{"compound": "SrN3I", "space_group": "No. 11", "method": "PBEsol", "static εr": 11.6}
{"compound": "Li4TeS3", "space_group": "No. 1", "method": "r2SCAN", "static εr": 10.4}